First-principles data

Formula & Case & Method & Remark & Result \\
\hline
otherwise H-terminated Si(110) & reaction SiH2Cl* → SiH* + HCl(g) (elimination from an adsorbed fragment; the group's Cl leaves with one of its own H atoms) at two bonded surface atoms (Si-SiH2Cl and Si-H), 1.25 nm² cell & HSE06-D3(BJ)//r²SCAN+rVV10 & not checked against measurements & reaction barrier 2.76 eV; reverse activation energy from the adsorbed products 0.09 eV; effective energy barrier including the desorption step (largest climb from any state to any later state) 2.96 eV \\
reaction SiH4* → SiH3* + H* on Ni-terminated δ-Ni2Si(100) (axes b < a < c) precovered with 1.9 (EtCp) per nm² & 1.57 nm² cell & harmonic transition-state theory on r²SCAN+rVV10//rev-vdW-DF2 & the same calculation in rev-vdW-DF2 missed its lab check on clean surfaces' barriers & log10 of the reverse rate constant in s⁻¹ at 300 °C, per site at unit coverages 13.1; log10(reaction probability per collision from the gas) at 300 °C, site blocking by the layer ignored 0.0 \\